DFT results

| formula | case | theory | theoretical lowest direct bandgap [eV] |
|---|---|---|---|
| rock-salt CsF | on the r2SCAN structure | G₀W₀@PBE | 9.22 |